DFT results

PBEsol gives the band of the bend of OH bonded to Si (the highest in wavenumber of 3 such; one mode per cell) at the reacting site after the step (O)2Hf(NEtMe)2* + H2O → (O)2Hf(NEtMe)(OH)* + HNEtMe (earlier: Hf(NEtMe)4 binds at O-H and loses NEtMe as HNEtMe, then the grafted group loses NEtMe as HNEtMe to another O-H) on amorphous SiO2 with 4.1 OH per nm² (1.5 nm² cell) (remark: such values missed their lab check in r2SCAN+rVV10; one small patch, and a learned potential made the glass; the product may have lower forms) a harmonic wavenumber of 1132 cm-1.